DFT results

gas-phase dissociative ionization e⁻ + IrCp(CO)(OH2) → Ir(CO)(OH2)⁺ + Cp + 2 e⁻ by PBE0-D3(BJ)//ωB97X-D3(BJ) (remark: not checked against measurements) → thermochemical threshold energy at 0 K 10.50 eV
hexagonal aluminium nitride (P63mc), substitutional Bi on the N site at the (10-10) IDB*, defect charge of 0 by HSE06 on r2SCAN geometries (remark: not checked against measurements) → segregation energy (on the site nearest the fault plane, negative if bound) 0.216 eV, segregation energy (on the lowest site near the fault, negative if bound) -0.062 eV
α-cristobalite SiO2(101) with 4.9 single silanols per nm², band of the bend of NH bonded to Hf and N (mixed with the Hf-N stretch of NH bonded to Hf and N; the lower in wavenumber of 2 such; one mode per cell) at the reacting site after the step O-HfCl3* + N2H4 → O-HfCl2(NHNH2)* + HCl (earlier: HfCl4 binds at O-H and loses Cl as HCl), 1.6 nm² cell by PBEsol (remark: not checked against measurements; the product may have lower forms; less sure, as it couples to atoms that were held; rough, from few k-points) → infrared intensity (per cell, summed over both in-plane directions) 160 km/mol
BHOC(CH3)(CHC(CH3)(O)) on Cu(111) by r2SCAN+rVV10//rev-vdW-DF2 (remark: the same calculation in rev-vdW-DF2 missed its lab check; some starts fell apart, so it may be short-lived) → formation energy (against BH3(g), H2O(g), CH4(g) and H2(g)) 4.24 eV